First-principles data

r2SCAN meta-GGA run on monoclinic O9Si4Sr in C2/m, no. 12 finished: ΔE_f = -3.1 eV per atom
r2SCAN meta-GGA run on monoclinic GdHO2 in P21/m, no. 11 finished: ΔE_f = -2.8 eV per atom
r2SCAN meta-GGA run on tetragonal Ga4Ge3Ni16Ta6 in I4/mmm, no. 139 finished: ΔE_f = -0.4 eV per atom
r2SCAN+U run on tetragonal Li2MnO4Sn in P4122, no. 91 finished: ΔE_f = -2.1 eV per atom
r2SCAN+rVV10 run on hexagonal Bi6C14Cs2Pb in P6/m, no. 175 finished: ΔE_f = 0.0 eV per atom
r2SCAN meta-GGA run on tetragonal Ga4Ge2IrRb in P4/mmm, no. 123 finished: ΔE_f = -0.2 eV per atom
r2SCAN meta-GGA run on tetragonal AlBi7Pd16 in P4/mmm, no. 123 finished: ΔE_f = -0.3 eV per atom
r2SCAN+rVV10 run on triclinic Cd5Hg2Se6Te3Zn2 in P1, no. 1 finished: ΔE_f = -0.6 eV per atom
r2SCAN meta-GGA run on Ba2YPd3 in Cmcm finished: ΔE_f = -0.7 eV per atom
r2SCAN+rVV10 run on 2H-NbSe2 in P63/mmc, no. 194 finished: ΔE_f = -1.0 eV per atom
r2SCAN+rVV10 run on triclinic N24Si7Sn5Zn12 in P1, no. 1 finished: ΔE_f = -0.6 eV per atom
r2SCAN meta-GGA run on orthorhombic Nb3Pd7Te2 in Immm, no. 71 finished: ΔE_f = -0.4 eV per atom
r2SCAN meta-GGA run on cubic ordered Hf0.5Zr0.5Ru in Fm-3m, no. 225 finished: ΔE_f = -0.8 eV per atom
r2SCAN+rVV10 run on orthorhombic Hg2Ra9Se9 in Cmcm, no. 63 finished: ΔE_f = -2.0 eV per atom
r2SCAN meta-GGA run on rhombohedral CaHf2N2 in R-3m, no. 166 finished: ΔE_f = -1.4 eV per atom
r2SCAN meta-GGA run on hexagonal La3NSn in P63/mmc, no. 194 finished: ΔE_f = -1.1 eV per atom
r2SCAN+rVV10 run on monoclinic As3Cs6In in P21/m, no. 11 finished: ΔE_f = -0.6 eV per atom
r2SCAN+rVV10 run on tetragonal Ba7O15Ti4 in I4/mmm, no. 139 finished: ΔE_f = -3.3 eV per atom
r2SCAN meta-GGA run on tetragonal AsCa3Te in I4/mmm, no. 139 finished: ΔE_f = -1.4 eV per atom
HSEsol run on monoclinic AlCd11PTe15Zn4 in Cm, no. 8 finished: ΔE_f = -0.5 eV per atom
r2SCAN meta-GGA run on RhPdIn2 in Fm-3m finished: ΔE_f = -0.5 eV per atom
r2SCAN0 run on Sr15AcBiHf15O48 in P1 finished: ΔE_f = -3.6 eV per atom
r2SCAN+U run on FeAlO3 in C2/m finished: ΔE_f = -2.5 eV per atom
r2SCAN meta-GGA run on rhombohedral Ir6Y7 in R-3m, no. 166 finished: ΔE_f = -0.9 eV per atom